{"compound": "m-HfO2", "system": "Hg-on-Hf substitution, charge -3, spin 1/2, about C1 symmetry, nucleus: O with 2 Hf at 1.93 to 2.01 Å and 1 Hg at 2.28 Å, 2.28 Å from the atom with the most spin", "method": "HSE06 hybrid DFT", "remark": "this charge is never the stable one", "p-projected spin magnetization within the atom's PAW sphere [electrons]": 0.033}